DFT results

| Crystal | Space group | Functional | Net moment [μB per atom] |
|---|---|---|---|
| ZrCuSiAs-type LaMnAsO | - | r2SCANh | 0.00 |
| monoclinic TlAsO2 | Cc | r2SCAN+rVV10 | 0.00 |
| monoclinic NaCd11(CN2)12 | C2/m | B3LYP | 0.00 |
| rhombohedral MgZrNiZn3 | R3m | r²SCAN | 0.00 |